r2SCAN+U+rVV10 gives monoclinic Tl2MnCl4 (P21/m) a minimum Mn–Cl interatomic distance of 2.33 Å and a minimum Tl–Cl interatomic distance of 3.13 Å.

r2SCAN+U predicts that monoclinic Mn2V3O8 (C2/m) has a minimum V–O interatomic distance of 1.84 Å and a minimum Mn–O interatomic distance of 2.09 Å.

r2SCAN meta-GGA predicts that hexagonal ScNiSb (P63/mmc) has a minimum Ni–Sb interatomic distance of 2.49 Å, a minimum Sc–Ni interatomic distance of 2.77 Å and a minimum Sc–Sb interatomic distance of 2.96 Å.

r2SCAN meta-GGA predicts that Au8Zn2Al (C2/m) has a minimum Au–Al interatomic distance of 2.61 Å and a minimum Au–Zn interatomic distance of 2.64 Å.

r2SCAN meta-GGA gives PtGeTe (Pbca) a minimum Pt–Ge interatomic distance of 2.48 Å and a minimum Ge–Te interatomic distance of 2.68 Å.

r2SCAN meta-GGA predicts that trigonal LaY2 (P-3m1) has an Y–Y nearest-neighbor distance of 3.64 Å and a La–La nearest-neighbor distance of 3.66 Å.

r2SCAN meta-GGA predicts that orthorhombic Cr5Mn (Cmmm) has a Cr–Cr nearest-neighbor distance of 2.58 Å and a minimum Cr–Mn interatomic distance of 2.59 Å.

r2SCAN meta-GGA gives tetragonal Mo2Ga (I4/mmm) a Mo–Mo nearest-neighbor distance of 2.66 Å and a minimum Mo–Ga interatomic distance of 2.75 Å.

r2SCAN+U gives Sr2CrSbO6 (Fm-3m) a minimum Sb–O interatomic distance of 1.96 Å, a minimum Cr–O interatomic distance of 1.98 Å and a minimum Sr–O interatomic distance of 2.79 Å.

r2SCAN meta-GGA predicts that Fr4OsO6 (R-3c) has a minimum Os–O interatomic distance of 1.86 Å and a minimum Fr–O interatomic distance of 2.98 Å.

r2SCAN meta-GGA gives monoclinic Ca3Au4Zn2 (C2/m) a minimum Au–Zn interatomic distance of 2.57 Å and a minimum Ca–Au interatomic distance of 3.04 Å.

r2SCAN meta-GGA predicts that orthorhombic Na2FeN2 (Ibam) has a minimum Fe–N interatomic distance of 1.86 Å and a minimum Na–N interatomic distance of 2.40 Å.